Q: What does WC give for Ti_In in TlCu2InCl6 in No. 148 (1 in 4)?
A: The net magnetic moment of the simulation cell (spin only) is 0.999 μ_B and the largest on-site spin moment is 0.806 μ_B.

Task: estimate the vdW-DF2 result for Se substituting for Cu (site 2 of 2) in BaCu3O4 in Cmmm (1 in 12) (remark: doubtful: the moment doesn't fit the electron count, so bands are partly filled on this k-mesh).
Answer: net magnetic moment of the simulation cell (spin only) 2.46 μ_B and largest on-site spin moment 0.452 μ_B